DFT results

| Formula | Symmetry | System | Theory | Remark | Result |
|---|---|---|---|---|---|
| Zr$_{4}$Ti$_{2}$BSb$_{2}$ | #38 | - | vdW-DF-C09 | - | N(E) within ~0.4 eV of E$_{F}$ 0.551 states/eV per atom |
| TaNb$_{2}$W$_{6}$Al$_{3}$ | #71 | - | r2SCAN meta-GGA | - | N(E) within ~0.4 eV of E$_{F}$ 0.866 states/eV per atom; G$_{VRH}$ 50.25 GPa; Hill-averaged Young's modulus 140.3 GPa; ω$_{max}$(Γ) of the simulation cell 321.4 cm-1; Poisson's ratio (Voigt–Reuss–Hill average) 0.396; v$_{L}$ (polycrystal) 4.663 km/s |
| NiCu$_{2}$Al | #8 | neutral copper on the nickel site, calculated in a cell of 36 atoms | DFT (PBEsol) | - | N(E) within ~0.4 eV of E$_{F}$ 0.464 states/eV per atom |
| Nb$_{2}$WMo$_{4}$ | #42 | tantalum-on-niobium substitution (next to 2 Mo, 4 Nb and 2 W), Ta doping level: 25% | HSE06 hybrid DFT | - | N(E) within ~0.4 eV of E$_{F}$ 0.460 states/eV per atom |
| Sr$_{2}$Zn$_{3}$InGe$_{4}$ | #115 | - | rSCAN | - | N(E) within ~0.4 eV of E$_{F}$ 0.212 states/eV per atom |
| Pd5Au2Cu | I4/mmm | Pt substituting for Au, 12.5% Pt | HISS | - | N(E) within ~0.4 eV of E$_{F}$ 0.583 states/eV per atom |
| famatinite-type Cu$_{3}$AsSe$_{4}$ | - | - | HSE06 hybrid DFT | - | N(E) within ~0.4 eV of E$_{F}$ 0.122 states/eV per atom |
| YNi$_{3}$Al$_{2}$ | #65 | - | r2SCAN meta-GGA | - | N(E) within ~0.4 eV of E$_{F}$ 0.684 states/eV per atom |
| YZrMo4 | F-43m | - | r2SCAN meta-GGA | - | N(E) within ~0.4 eV of E$_{F}$ 0.865 states/eV per atom |
| WRh$_{5}$ | #38 | neutral vacant rhodium site (site 2 of 5), calculated in a cell of 36 atoms | r²SCAN+SOC | - | N(E) within ~0.4 eV of E$_{F}$ 1.015 states/eV per atom |
| Ti$_{2}$ZnSn | #123 | neutral vacant zinc site, calculated in a cell of 32 atoms | r2SCAN meta-GGA | - | N(E) within ~0.4 eV of E$_{F}$ 0.771 states/eV per atom |
| Bi$_{3}$Se$_{3}$O | #176 | fluorine-on-oxygen substitution, 1 of 4 replaced | DFT-LDA | doubtful | N(E) within ~0.4 eV of E$_{F}$ 0.388 states/eV per atom |
| Hf$_{2}$TiSSe$_{5}$ | #156 | neutral vacant sulfur site, calculated in a cell of 36 atoms | rVV10 | - | N(E) within ~0.4 eV of E$_{F}$ 0.362 states/eV per atom |
| Zr$_{2}$AgS$_{4}$ | #227 | selenium-on-sulfur substitution, 1 of 32 replaced | HISS | - | N(E) within ~0.4 eV of E$_{F}$ 0.342 states/eV per atom |
| Hf$_{2}$InTe$_{4}$ | #10 | niobium-on-hafnium substitution (site 1 of 2), 1 of 8 replaced | r²SCAN+SOC | - | N(E) within ~0.4 eV of E$_{F}$ 0.364 states/eV per atom |
| V$_{4}$Co$_{3}$Pd$_{3}$ | #6 | - | DFT (PBEsol) | - | N(E) within ~0.4 eV of E$_{F}$ 1.251 states/eV per atom; spin polarisation near the Fermi level 1.57 %; maximum local spin moment 0.455 μ_B; mixing energy relative to V$_{2}$Co$_{3}$ and V$_{2}$Pd$_{3}$ in the Cmcm structure 73.20 meV atom⁻¹ |